Computed values

[r²SCAN] rhombohedral ErNaSe2 in R-3m, No. 166: frequency of the most intense IR-active phonon = 141 cm⁻¹, highest infrared intensity among the vibrational modes = 539 km/mol, infrared intensity sum = 868 km/mol, maximum polar-mode LO frequency ωLO = 222 cm⁻¹
[r2SCAN+U and HSE06] monoclinic Li3Ni2O6Sb in C2/m, No. 12: frequency of the most intense IR-active phonon = 357 cm⁻¹, highest infrared intensity among the vibrational modes = 1554 km/mol, infrared intensity sum = 6861 km/mol, maximum polar-mode LO frequency ωLO = 690 cm⁻¹
[r2SCAN+rVV10 and r2SCAN] trigonal CdMgSSe in P3m1, No. 156: frequency of the most intense IR-active phonon = 315 cm⁻¹, highest infrared intensity among the vibrational modes = 504 km/mol, infrared intensity sum = 1111 km/mol, maximum polar-mode LO frequency ωLO = 357 cm⁻¹
[r²SCAN] monoclinic CO8Rb3V in Cm, No. 8: frequency of the most intense IR-active phonon = 1575 cm⁻¹, highest infrared intensity among the vibrational modes = 1504 km/mol, infrared intensity sum = 4627 km/mol, maximum polar-mode LO frequency ωLO = 1619 cm⁻¹
[r²SCAN] orthorhombic strontium orthostannate (Sr2SnO4) in Cmce, No. 64: frequency of the most intense IR-active phonon = 276 cm⁻¹, highest infrared intensity among the vibrational modes = 835 km/mol, infrared intensity sum = 4673 km/mol, maximum polar-mode LO frequency ωLO = 742 cm⁻¹
[PBEsol+U] ZnV2O4 in I41/a: frequency of the most intense IR-active phonon = 456 cm⁻¹, highest infrared intensity among the vibrational modes = 2149 km/mol, infrared intensity sum = 5068 km/mol, maximum polar-mode LO frequency ωLO = 669 cm⁻¹
[PBEsol+U] orthorhombic Ca2IrO4 in Pbca, No. 61: frequency of the most intense IR-active phonon = 505 cm⁻¹, highest infrared intensity among the vibrational modes = 1199 km/mol, infrared intensity sum = 6079 km/mol, maximum polar-mode LO frequency ωLO = 666 cm⁻¹
[r²SCAN] monoclinic tantalum pentoxide (Ta2O5) in C2, No. 5: frequency of the most intense IR-active phonon = 405 cm⁻¹, highest infrared intensity among the vibrational modes = 2171 km/mol, infrared intensity sum = 7476 km/mol, maximum polar-mode LO frequency ωLO = 831 cm⁻¹
[r2SCAN+U and HSE06] MgMn2O4 in I41/amd: frequency of the most intense IR-active phonon = 495 cm⁻¹, highest infrared intensity among the vibrational modes = 2549 km/mol, infrared intensity sum = 4735 km/mol, maximum polar-mode LO frequency ωLO = 754 cm⁻¹
[r2SCAN+U and HSE06] orthorhombic GaMnO5Y in Pbam, No. 55: frequency of the most intense IR-active phonon = 443 cm⁻¹, highest infrared intensity among the vibrational modes = 1469 km/mol, infrared intensity sum = 6879 km/mol, maximum polar-mode LO frequency ωLO = 786 cm⁻¹
[r2SCAN+U and HSE06] Cl8CoLi6 Suzuki phase: frequency of the most intense IR-active phonon = 196 cm⁻¹, highest infrared intensity among the vibrational modes = 4201 km/mol, infrared intensity sum = 4570 km/mol, maximum polar-mode LO frequency ωLO = 375 cm⁻¹
[r2SCAN+rVV10 and r2SCAN] trigonal bismuth triiodide (BiI3) in P-31m, No. 162: frequency of the most intense IR-active phonon = 81 cm⁻¹, highest infrared intensity among the vibrational modes = 429 km/mol, infrared intensity sum = 544 km/mol, maximum polar-mode LO frequency ωLO = 151 cm⁻¹